Relaxed structures from a DFT study of Pd on Ga's site in GaP (F-43m)

They can include metastable forms, forms that only their symmetry keeps from distorting, and reference structures, such as a clean host or a free molecule. Many lattices were held, and may come from another functional. Learned potentials proposed many of the starting structures, and made any amorphous part.

A supercell with the defect (107 Ga, 108 P and 1 Pd atoms, charge -3), relaxed in r2SCAN:
216
Lattice="0 0 16.3558 0 16.3559 0 -16.3559 0 0" pbc="T T T"
Ga -10.932 0.001 0
Ga -5.424 -0.001 0.001
Pd -0.002 0.003 -0.001
Ga -8.177 2.721 0
Ga 0.001 5.424 0.001
Ga -10.899 5.457 0.008
Ga -13.635 8.179 0
Ga -2.721 8.177 0.001
Ga -5.457 10.899 0.008
Ga -0.001 10.932 0
Ga -8.179 13.635 0
Ga -13.662 2.693 0.066
Ga -2.693 13.662 0.066
P -15.02 1.34 1.336
P -1.339 15.02 1.335
P -9.547 1.363 1.362
P -4.061 1.357 1.359
P -12.25 4.107 1.363
P -6.811 4.087 1.363
P -1.357 4.061 1.359
P -14.994 6.81 1.362
P -9.534 6.823 1.365
P -4.087 6.811 1.364
P -12.27 9.546 1.362
P -6.823 9.534 1.365
P -1.363 9.547 1.362
P -15 12.297 1.356
P -9.546 12.27 1.362
P -4.107 12.25 1.363
P -12.296 15 1.356
P -6.81 14.994 1.362
Ga -8.179 0 2.721
Ga -13.666 0.066 2.689
Ga -16.29 2.693 2.694
Ga -10.912 2.73 2.73
Ga -5.43 2.706 2.707
Ga -13.626 5.446 2.729
Ga -8.175 5.448 2.724
Ga -2.706 5.43 2.707
Ga -10.909 8.182 2.723
Ga -5.449 8.175 2.724
Ga 0 8.179 2.721
Ga -13.651 10.928 2.705
Ga -8.182 10.908 2.723
Ga -2.73 10.911 2.73
Ga -5.446 13.626 2.729
Ga -10.927 13.651 2.705
Ga -0.067 13.666 2.69
Ga -2.693 16.29 2.693
P -12.252 1.364 4.104
P -6.812 1.363 4.087
P -1.358 1.358 4.061
P -14.993 4.107 4.105
P -9.536 4.091 4.091
P -4.083 4.083 4.084
P -12.265 6.82 4.091
P -6.813 6.813 4.09
P -1.363 6.812 4.087
P -14.994 9.546 4.086
P -9.543 9.543 4.089
P -4.091 9.537 4.091
P -12.274 12.274 4.082
P -6.82 12.265 4.091
P -1.364 12.252 4.104
P -15 15 4.059
P -9.546 14.994 4.086
P -4.107 14.993 4.105
Ga -0.001 0 5.424
Ga -13.626 2.73 5.444
Ga -8.175 2.724 5.449
Ga -2.706 2.707 5.43
Ga -5.444 5.444 5.445
Ga -13.633 8.182 5.447
Ga -8.178 8.178 5.449
Ga -2.724 8.175 5.449
Ga -10.912 10.912 5.443
Ga -8.182 13.633 5.447
Ga -2.73 13.626 5.444
Ga -13.651 13.651 5.428
Ga -10.901 0.011 5.455
Ga -16.348 5.457 5.457
Ga -10.905 5.451 5.451
Ga -5.451 10.905 5.451
Ga -0.011 10.901 5.455
Ga -5.457 16.348 5.457
P -14.994 1.363 6.809
P -9.534 1.365 6.822
P -4.087 1.363 6.812
P -12.265 4.091 6.819
P -6.812 4.089 6.814
P -1.363 4.087 6.812
P -14.991 6.823 6.822
P -9.54 6.816 6.816
P -4.089 6.813 6.814
P -12.267 9.543 6.812
P -6.816 9.54 6.816
P -1.365 9.534 6.822
P -14.994 12.27 6.81
P -9.543 12.267 6.813
P -4.091 12.265 6.819
P -12.27 14.994 6.81
P -6.823 14.991 6.822
P -1.363 14.994 6.809
Ga -13.635 0 8.177
Ga -8.178 0.002 8.178
Ga -2.721 0 8.179
Ga -10.907 2.724 8.181
Ga -5.447 2.724 8.176
Ga 0 2.721 8.179
Ga -13.632 5.448 8.181
Ga -8.178 5.45 8.178
Ga -2.723 5.448 8.176
Ga -10.907 8.178 8.178
Ga -5.45 8.178 8.178
Ga -0.002 8.178 8.178
Ga -13.633 10.909 8.174
Ga -8.178 10.907 8.178
Ga -2.724 10.907 8.181
Ga -10.909 13.633 8.174
Ga -5.448 13.632 8.181
Ga 0 13.635 8.177
P -12.269 1.363 9.544
P -6.821 1.365 9.535
P -1.361 1.361 9.547
P -14.992 4.087 9.545
P -9.542 4.089 9.543
P -4.089 4.089 9.539
P -12.266 6.813 9.543
P -6.815 6.815 9.541
P -1.365 6.821 9.535
P -14.991 9.534 9.533
P -9.54 9.54 9.54
P -4.089 9.542 9.543
P -12.265 12.265 9.536
P -6.813 12.266 9.543
P -1.363 12.269 9.544
P -14.994 14.994 9.545
P -9.534 14.991 9.533
P -4.087 14.992 9.545
Ga -5.455 0.009 10.901
Ga 0.001 -0.001 10.932
Ga -13.649 2.707 10.926
Ga -8.179 2.724 10.908
Ga -2.727 2.727 10.914
Ga -10.911 5.445 10.911
Ga -5.45 5.45 10.906
Ga -0.009 5.455 10.901
Ga -13.632 8.175 10.908
Ga -8.178 8.178 10.906
Ga -2.724 8.18 10.908
Ga -16.348 10.899 10.899
Ga -10.905 10.905 10.905
Ga -5.445 10.911 10.911
Ga -13.627 13.627 10.91
Ga -8.175 13.632 10.908
Ga -2.707 13.649 10.926
Ga -10.899 16.348 10.899
P -14.993 12.25 12.249
P -12.251 14.993 12.249
P -14.997 1.357 12.295
P -9.544 1.363 12.269
P -4.102 1.359 12.253
P -12.272 4.083 12.273
P -6.817 4.089 12.267
P -1.359 4.102 12.254
P -14.992 6.811 12.269
P -9.542 6.813 12.267
P -4.089 6.817 12.267
P -12.265 9.537 12.265
P -6.812 9.542 12.267
P -1.363 9.544 12.269
P -9.537 12.265 12.265
P -4.083 12.272 12.273
P -6.811 14.992 12.269
P -1.357 14.997 12.295
Ga -8.177 -0.001 13.635
Ga -10.925 2.707 13.649
Ga -5.442 2.727 13.628
Ga -13.649 5.43 13.649
Ga -8.18 5.447 13.632
Ga -2.727 5.442 13.628
Ga -10.907 8.175 13.632
Ga -5.447 8.18 13.632
Ga 0 8.177 13.635
Ga -13.626 10.912 13.626
Ga -8.175 10.907 13.632
Ga -2.707 10.925 13.649
Ga -10.912 13.626 13.626
Ga -5.43 13.649 13.649
Ga -2.689 0.063 13.667
Ga -0.064 2.689 13.667
Ga -16.29 13.662 13.663
Ga -13.663 16.29 13.663
P -1.333 1.333 15.023
P -12.295 1.358 14.998
P -6.809 1.361 14.994
P -14.997 4.061 14.999
P -9.544 4.087 14.993
P -4.102 4.102 14.996
P -12.269 6.812 14.993
P -6.821 6.821 14.991
P -1.361 6.809 14.994
P -14.994 9.547 14.993
P -9.534 9.534 14.99
P -4.087 9.544 14.993
P -12.253 12.253 14.992
P -6.812 12.269 14.993
P -1.358 12.295 14.998
P -15.02 15.02 15.017
P -9.547 14.994 14.993
P -4.061 14.997 14.999
Ga -2.689 2.689 16.292
Ga -5.455 5.455 16.347
Ga -10.901 10.901 16.344
Ga -13.667 13.667 16.29
Ga -8.178 8.178 16.354
